First-principles data

Compound	Case	Method	Remark	E_rel with respect to O_ads [eV]
oxygen interstitial in the subsurface region of Pt(111)	O adlayer at 14.8 at./nm² (7 at./cell), most weakly held atom buried at its energetically preferred site no more than 2.15 Å down, rest of the layer still on the surface	RPBE on rescaled rev-vdW-DF2 geometries	the same calculation in rev-vdW-DF2 missed its lab check on pure metals; a host atom moved far off its site; metastable, as a structure with a displaced host atom lies lower; reference state: metastable, as a structure with a displaced host atom lies over 1 eV lower	-0.92